formula & space group & case & theory & result \\
\hline
Ba$_{5}$Sb$_{4}$ & Cmce, No. 64 & - & r²SCAN+rVV10 & modulus of rigidity 16 GPa; Young modulus 40 GPa \\
BaCs$_{2}$SnTe$_{4}$ & I$\bar{4}$2m, No. 121 & - & r²SCAN+rVV10 & formation energy per atom -1.16 eV per atom \\
BiO$_{4}$Pt$_{3}$ & Pm$\bar{3}$n, No. 223 & - & GGA-PBEsol & ρ 13.87 g/cm³; decomposition energy (negative if stable) 297 meV/atom; total DOS at the Fermi energy 0.47 per eV per atom \\
Mg2NbN3 & Cmcm & - & HSE & calculated minimum direct band gap 1.35 eV \\
Sc2Ga3N5 & Pm & - & r²SCAN & formation energy per atom -1.07 eV per atom \\
NiMnS2 & P63mc & - & r²SCAN+rVV10 & formation energy per atom -0.79 eV per atom \\
PbAu2O5 & Pmn21 & - & r²SCAN+rVV10 & formation energy per atom -0.50 eV per atom \\
W2MoN5 & Cm & - & r²SCAN & calculated E$_{gap}$ 0.00 eV \\
BiCl$_{5}$Sn & P$\bar{1}$, No. 2 & - & r²SCAN+rVV10 & calculated E$_{gap}$ 3.27 eV \\
CsK$_{4}$BaMg$_{8}$Ga$_{8}$(NO)F$_{48}$·2H$_{2}$O & P1, No. 1 & start: HSE06 & G0W0 from HSE06 & minimum direct G0W0 band gap (HSE06 starting point) 6.82 eV; minimum direct gap minus fundamental gap (G0W0 on HSE06) 0.00 eV \\
GaInO$_{6}$V$_{2}$ & P2$_{1}$, No. 4 & - & r²SCAN+U & formation energy per atom -2.26 eV per atom \\
Ge$_{2}$La$_{2}$Pt & C2/m, No. 12 & - & r²SCAN & cell volume per atom 24.7 Å³/atom \\